Computed values

cubic AlNbMn₂ (Fm3̄m), (110)-oriented surface, top layer AlNbMn2, then AlNbMn2; r2SCAN; outer atoms move out from slab middle (Mn): -0.04 Å; outer atoms move out from slab middle (Nb): 0.00 Å; outer atoms move out from slab middle (Al): -0.10 Å
Y4Hf3O12 (P-1), interstitial O; r²SCAN with HSE06 band edges; transition level above valence band (+2/+1): 0.41 eV; transition level below conduction band (+2/+1): 5.71 eV; transition level above valence band (+1/0): 0.99 eV; transition level below conduction band (+1/0): 5.12 eV; transition level above valence band (0/-2): 1.69 eV; transition level below conduction band (0/-2): 4.43 eV
Ni1.167Zn1.833V2O8 (Cmce), random alloy; HSE06; calculated band gap: 4.12 eV
orthorhombic Mg₂PN₃ (Cmc2₁), Li-on-Mg substitution (Li(Mg)); r²SCAN with HSE06 band edges (remark: further charges may be stable); emission width at 300 K (electron capture at charge 0): 0.64 eV